Simulation summary

Al4Pd2Y5 [Pbam] by DFT-r2SCAN => states at the Fermi level 0.57 per eV per atom
BaMg2O7Zr2 [I4/mmm] by DFT-r2SCAN => electron mass (in the ab plane) 0.40 m_e, electron mass (along c) 9.6 m_e
Hf2LiMgRh4 [R-3m] by DFT-r2SCAN => field gradient's asymmetry (Hf) 0.00, quadrupole coupling size (Hf) 15.9 MHz, highest NQR line (Hf) 3.40 MHz
ordered Sr0.75Ca0.25Se [P4/mmm] by r2SCAN+rVV10 => mean Bader charge (Sr) 1.50 e, mean Bader charge (Ca) 1.53 e, mean Bader charge (Se) -1.50 e